When Ca6La2NiMn3Ge4O24 (space group R-3) is calculated with r2SCAN meta-GGA, the bulk modulus is 191 GPa.